DFT results

Σ = 5 (310) copper grain boundary modeled in a 2-fold cell with sulfur segregated to the tight substitutional site | PET-MAD (a learned potential) | segregation energy per defect: -0.749 eV | GB energy: 0.652 J/m^2 | excess free volume: 0.609 Å